Simulation summary

Task: estimate the GGA-PBEsol result for MgSc2Rh (P4/mmm).
Answer: bulk modulus B$_0$ 69 GPa

Q: What does HSE give for cubic NO$_3$Sc$_4$ (Pm$\bar{3}$m, no. 221)?
A: The bulk modulus B$_0$ is 203 GPa.

Q: What does PET-OMat-S (machine-learned potential) give for orthorhombic CoGe$_2$ (Cmce, no. 64)?
A: The bulk modulus B$_0$ is 123 GPa.

Task: estimate the PET-OMat-S (machine-learned potential) result for monoclinic As$_5$Ga$_6$InN$_2$ (Cm, no. 8).
Answer: bulk modulus B$_0$ 71 GPa